{"compound": "monoclinic ZrO2", "system": "Sc-Sc pair (ScZr–ScZr), charge -1, spin 1/2, about C1 symmetry, nucleus: Sc with 7 O at 2.06 to 2.27 Å, part of the defect, 2.15 Å from the atom with the most spin", "method": "DD-PBE0 on HSE06 geometries", "remark": "transition-metal guests' couplings missed their lab check; this charge is never the stable one", "scandium-45 isotropic hyperfine constant [MHz]": -13.4, "anisotropic hyperfine constant b of ⁴⁵Sc (A∥ = a + 2b) [MHz]": 0.37}